DFT results

Within PET-OMat-S (machine-learned potential), Ti$_4$Mn$_3$Fe (P4/mmm) (+3% isotropic strain within the (100) plane) is found to have an E$_{strained}$ − E$_{unstrained}$ of 21.34 meV per atom and an average in-plane stress (tensile positive) of 8.221 GPa.

BaSr$_3$Zr$_4$O$_{12}$ (P-42m) (+1% equibiaxial strain in (001), other strain components zero) was studied in PET-OMAD-S (machine-learned potential), where its E$_{strained}$ − E$_{unstrained}$ equals 2.744 meV per atom and its average in-plane stress (tensile positive) equals 3.096 GPa.

Within PET-OMAD-S (machine-learned potential), Ag$_5$Au$_2$ (C2/m) (+1% isotropic strain within the (100) plane) is found to have an E$_{strained}$ − E$_{unstrained}$ of 1.498 meV per atom and an average in-plane stress (tensile positive) of 1.428 GPa.

Within MACE-MPA-0 (machine-learned potential), TiW2Al5 (P4/mmm) (+1% uniaxial strain along [110]) is found to have an E$_{strained}$ − E$_{unstrained}$ of 1.149 meV per atom and a uniaxial stress (tension positive) of 2.437 GPa.

Within DFT-r2SCAN, Pb$_5$Mg$_2$Se$_2$Te$_5$ (R3m) (+1.5% isotropic strain within the (0001) plane) is found to have an E$_{strained}$ − E$_{unstrained}$ of 2.992 meV per atom and an average in-plane stress (tensile positive) of 1.034 GPa.

GeSe$_2$ (Fdd2) (shear strain of +3.6% between the [100] and [010] directions) was studied in DFT-r2SCAN, where its E$_{strained}$ − E$_{unstrained}$ equals 1.670 meV per atom and its shear stress τ equals 0.479 GPa.

Within DFT-r2SCAN, Cu3Au-type PdCu$_3$ (under uniaxial strain of +1.5% in the [110] direction, other dimensions fixed) is found to have an E$_{strained}$ − E$_{unstrained}$ of 1.865 meV per atom and a uniaxial stress (tension positive) of 3.537 GPa.

Within MACE-MPA-0 (machine-learned potential), CrAu$_2$ (I4/mmm) (+2.4% strain applied along the [001] axis) is found to have an E$_{strained}$ − E$_{unstrained}$ of 2.755 meV per atom and a uniaxial stress (tension positive) of 1.942 GPa.